{"compound": "ordered Ti2In0.5Ga0.5N", "space_group": "#187", "method": "r2SCAN", "per-atom electron population of the occupied Ga(4s) states": 1.2, "Ga 4s-band center vs. EF (occupied states) [eV]": -6.37, "per-atom electron population of the occupied Ga(4p) states": 2.3, "Ga 4p-band center vs. EF (occupied states) [eV]": -2.96, "per-atom electron population of the occupied N(2p) states": 4.1, "N 2p-band center vs. EF (occupied states) [eV]": -5.65}
{"compound": "CsO8Se2Y", "space_group": "#147", "method": "r2SCAN", "per-atom electron population of the occupied Cs(5p) states": 6.0, "DOS-weighted average of E − E_VBM over occupied Cs 5p states [eV]": -5.12, "per-atom electron population of the occupied Y(4d) states": 1.1, "DOS-weighted average of E − E_VBM over occupied Y 4d states [eV]": -3.02, "per-atom electron population of the occupied Se(4p) states": 1.4, "DOS-weighted average of E − E_VBM over occupied Se 4p states [eV]": -5.00}